{"compound": "bare C54-TiSi2(001)", "system": "surface Ti atom (bonded to 8 Si, and to Cl of the adsorbate; level with the adsorbate-free surface's top heavy atom; one of 3 alike) beside reacted SiHCl3 (split into Cl2HSi (on Si and Ti) and Cl (on Ti)), coverage 0.64 per nm²", "method": "r²SCAN+rVV10", "remark": "the thin slab distorts; the surface is metastable, as it has a lower form; other products may be lower", "shortest Ti–Si bond length [Å]": 2.56, "longest Ti–Si bond [Å]": 2.94, "d(Ti–Cl_ads) [Å]": 2.63}